## As2Mg2Zn (Ibam), ε_[001] = -3%, uniaxial
hybrid DFT (HSE06) results
computed band gap: 0.40 eV